DFT results

Task: estimate the PET-MAD-S 1.6 (machine-learned potential) result for HfPtGe (Pnma).
Answer: formation energy -0.95 eV per atom

Q: What does r2SCAN meta-GGA give for B2GaInN4 (R3m)?
A: The formation energy is -0.23 eV per atom.

Q: What does PET-OMat-S (machine-learned potential) give for N2TiZr (R-3m)?
A: The formation energy is -1.75 eV per atom.

Task: estimate the HSE06 hybrid DFT result for MoPd3 (I4/mmm).
Answer: formation energy -0.06 eV per atom

Task: estimate the r2SCAN meta-GGA result for K2SnBr4 (C2/m).
Answer: formation energy -1.58 eV per atom

Task: estimate the PET-OMat-S (machine-learned potential) result for HgKNaTe2 (I-4m2).
Answer: formation energy -0.68 eV per atom

Q: What does PET-OMat-S (machine-learned potential) give for Ba4Cd (I4/m)?
A: The formation energy is -0.13 eV per atom.

Q: What does PET-OMat-S+D3(BJ) (machine-learned potential) give for Be2CdS2Se (C222)?
A: The formation energy is -0.64 eV per atom.